DFT results

initially bare bixbyite-type In₂O₃(111) after O → 2 F exchange at 0.6 O sites per nm², 1.78 nm² supercell
functional: r²SCAN+rVV10
remark: from a provisional projection
mean F-In ICOHP for added F bonded to 2 In: -2.87 eV
mean ICOBI per F–In bond, added F with 2 In neighbors: 0.30